Formula, Symmetry, Case, Method, Remark, Result
NiPtCu8, P2/m, -, DFT (PBEsol), -, "near-Fermi-level density of states (DOS, window half-width ≈ 0.2 eV) 0.406 states/eV per atom; Hill shear modulus 71.07 GPa; E_VRH 189.2 GPa; ν_VRH 0.331; longitudinal sound velocity vl (polycrystalline) 5.093 km/s; transverse elastic wave velocity in the polycrystal 2.560 km/s"
AsTe₂, P-3m1, -, hybrid DFT (HSE06), -, "near-Fermi-level density of states (DOS, window half-width ≈ 0.2 eV) 0.594 states/eV per atom; average band velocity magnitude at EF 9.648 10⁵ m/s"
Zr-V-Cr compound Zr₂V₃Cr, R-3m, -, hybrid DFT (HSE06), -, "near-Fermi-level density of states (DOS, window half-width ≈ 0.2 eV) 0.609 states/eV per atom"
Ga₃AlN₃As, P3m1, +2.4% shear strain between [1-100] and [11-20], hybrid DFT (HSE06), -, "near-Fermi-level density of states (DOS, window half-width ≈ 0.2 eV) 0.048 states/eV per atom; energy relative to the unstrained structure 2.195 meV per atom; tangential stress 2.126 GPa"
Mg-Sc-Pd compound MgSc₂Pd₃, P4/mmm, +3.6% uniaxial strain along [110], AM05, doubtful, "near-Fermi-level density of states (DOS, window half-width ≈ 0.2 eV) 0.508 states/eV per atom"
Mg-La-Ag-Hg compound MgLaAg₂Hg₂, P-3m1, -, DFT (PBEsol), -, "near-Fermi-level density of states (DOS, window half-width ≈ 0.2 eV) 0.633 states/eV per atom; Hill shear modulus 8.29 GPa; E_VRH 23.91 GPa; C11 115.9 GPa; C12 72.98 GPa; C13 49.64 GPa"
hafnium ditelluride (HfTe₂), P6₃mc, -, HSE06+D3(BJ), -, "near-Fermi-level density of states (DOS, window half-width ≈ 0.2 eV) 0.194 states/eV per atom"
Zr2MgIn, Cmmm, -, hybrid DFT (HSE06), -, "near-Fermi-level density of states (DOS, window half-width ≈ 0.2 eV) 0.566 states/eV per atom; average band velocity magnitude at EF 4.331 10⁵ m/s"
Ir-Cu compound IrCu, P4mm, -, DFT (LDA), -, "near-Fermi-level density of states (DOS, window half-width ≈ 0.2 eV) 0.963 states/eV per atom"
rock-salt cadmium oxide, -, -0.75% biaxial strain in the (110) plane, rev-vdW-DF2, -, "near-Fermi-level density of states (DOS, window half-width ≈ 0.2 eV) 0.241 states/eV per atom; average band velocity magnitude at EF 2.249 10⁵ m/s; energy relative to the unstrained structure 0.896 meV per atom; ⟨σ∥⟩ (tension positive) -1.449 GPa"
Ta-Ni-Al compound Ta₂NiAl₃, R-3m, -, hybrid DFT (HSE06), -, "near-Fermi-level density of states (DOS, window half-width ≈ 0.2 eV) 0.308 states/eV per atom"
Ti-Ru-Ag compound Ti₄RuAg, P4/mmm, -, optPBE-vdW, -, "near-Fermi-level density of states (DOS, window half-width ≈ 0.2 eV) 0.612 states/eV per atom"
Ni₅SnSb (nickel tin antimonide), P4/mmm, on the lattice of Pt5SnSb, hybrid DFT (HSE06), -, "near-Fermi-level density of states (DOS, window half-width ≈ 0.2 eV) 0.502 states/eV per atom"
HfSe (hafnium selenide), P-6m2, -, MS-PBEl, -, "near-Fermi-level density of states (DOS, window half-width ≈ 0.2 eV) 0.070 states/eV per atom"
Sc-Ti-Mn compound ScTiMn₄, F-43m, -, DFT (PBEsol), -, "near-Fermi-level density of states (DOS, window half-width ≈ 0.2 eV) 1.259 states/eV per atom; spin polarisation of the electronic states near the Fermi level 32.25 %; Hill shear modulus 43.16 GPa; E_VRH 121.0 GPa; C11 252.5 GPa; C12 180.1 GPa"
C15 NbCr₂, -, +0.8% uniaxial strain along [001], LAK, -, "near-Fermi-level density of states (DOS, window half-width ≈ 0.2 eV) 0.919 states/eV per atom; energy relative to the unstrained structure 0.375 meV per atom; axial stress under uniaxial loading (tensile positive) 1.098 GPa"
WC-type zirconium monotelluride, -, +1.6% biaxial strain in the (10-10) plane, mBEEF, -, "near-Fermi-level density of states (DOS, window half-width ≈ 0.2 eV) 0.133 states/eV per atom; energy relative to the unstrained structure 5.952 meV per atom; ⟨σ∥⟩ (tension positive) 2.679 GPa"
Au4Ag2ZnCd, I4/mmm, +3% uniaxial strain along [110], HSE03, -, "near-Fermi-level density of states (DOS, window half-width ≈ 0.2 eV) 0.241 states/eV per atom; energy relative to the unstrained structure 3.370 meV per atom; axial stress under uniaxial loading (tensile positive) 1.555 GPa"
titanium nitride (TiN), P6₃/mmc, -, MS-B86bl, -, "near-Fermi-level density of states (DOS, window half-width ≈ 0.2 eV) 0.494 states/eV per atom; average band velocity magnitude at EF 4.844 10⁵ m/s; energy difference ΔE vs. the rock salt (B1) structure 135.4 meV per atom"
Ti-Ru compound TiRu₇, Fmm2, -, r2SCAN+D3(BJ), -, "near-Fermi-level density of states (DOS, window half-width ≈ 0.2 eV) 0.865 states/eV per atom"
CdZr3N4, I4/mmm, -, DFT (r2SCAN), -, "near-Fermi-level density of states (DOS, window half-width ≈ 0.2 eV) 0.258 states/eV per atom"
Zr-Ni-Cu-Al compound ZrNiCuAl, P-6m2, -, HSEsol, -, "near-Fermi-level density of states (DOS, window half-width ≈ 0.2 eV) 0.492 states/eV per atom"
Ca-Zn-In compound CaZn₂In, P4/mmm, -, vdW-DF-cx, -, "near-Fermi-level density of states (DOS, window half-width ≈ 0.2 eV) 0.511 states/eV per atom; Hill shear modulus 31.25 GPa; E_VRH 77.86 GPa; C11 81.90 GPa; C12 30.82 GPa; C13 39.62 GPa"
Ta-Ag-Ga compound TaAg₂Ga₃, P4mm, on the lattice of TaAg2Al3, hybrid DFT (HSE06), doubtful, "near-Fermi-level density of states (DOS, window half-width ≈ 0.2 eV) 0.354 states/eV per atom"